DFT results

* BeMgP$_4$Si$_2$ (I$\bar{4}$), Li-for-Mg substitution (Li$_\text{Mg}$): r2SCAN with HSE06 band edges (remark: further charges may be stable) unpaired electron number in the q = 0 state 1, unpaired electron number in the q = -1 state 0.00